DFT results

PET-MAD-S 1.6 (machine-learned potential) run on beryllium silicon nitride [Pmn2₁] finished: energy relative to the ordered Pna21 structure = 137.3 meV per atom